(001) surface of B-containing Si at −2% strain and a relative I chemical potential of −0.12 eV; r2SCAN; surface energy (E_surf): 0.481 J/m2; absolute chemical potential offset from the nearest phase boundary: 0.81 eV; energy change upon segregation ΔE_seg: 0.101 eV